Simulation summary

| formula | symmetry | observed | theory | result |
|---|---|---|---|---|
| TaO(PO4) | P4/n | - | r2SCAN meta-GGA | ion-clamped dielectric constant 3.72; ε_ionic 7.82; refractive index n 1.93; Δn 0.053; sub-bandgap reflectance 0.100; optical polarizability 9.43 Å³ per formula unit |
| Ag₂CuF₆Zn | P2₁/c | - | r²SCAN and HSE06 | ion-clamped dielectric constant 2.71; ε_ionic 6.26; refractive index n 1.65; Δn 0.033; sub-bandgap reflectance 0.060; optical polarizability 10.8 Å³ per formula unit |
| RbBaPS4 | Pnma | - | HSE06 hybrid DFT | ion-clamped dielectric constant 3.82; refractive index n 1.95; Δn 0.052; sub-bandgap reflectance 0.104; optical polarizability 22.3 Å³ per formula unit |
| LiNO3 | R-3c | refractive index 1.735 (at 589 nm, in the basal plane) | r2SCAN meta-GGA | ion-clamped dielectric constant 2.56; ε_ionic 4.23; refractive index n 1.60; Δn 0.265; sub-bandgap reflectance 0.053; optical polarizability 3.86 Å³ per formula unit |
| Al₂SSi | I4̄2d | - | r2SCAN meta-GGA | ion-clamped dielectric constant 8.70; ε_ionic 3.13; refractive index n 2.95; Δn 0.095; sub-bandgap reflectance 0.244; optical polarizability 14.9 Å³ per formula unit |
| MgMoO₆Sc₂ | P1 | - | HSE06 hybrid DFT | ion-clamped dielectric constant 4.32; refractive index n 2.08; Δn 0.096; sub-bandgap reflectance 0.123; optical polarizability 14.2 Å³ per formula unit |
| Ba₂CoO₇Si₂ | P4̄2₁m | - | r²SCAN+U and HSE06 | ion-clamped dielectric constant 2.88; ε_ionic 5.35; refractive index n 1.70; Δn 0.009; sub-bandgap reflectance 0.067; optical polarizability 16.9 Å³ per formula unit |
| S₄SiZn₂ | I4̄2m | - | HSE06 hybrid DFT | ion-clamped dielectric constant 4.90; refractive index n 2.21; Δn 0.017; sub-bandgap reflectance 0.143; optical polarizability 19.5 Å³ per formula unit |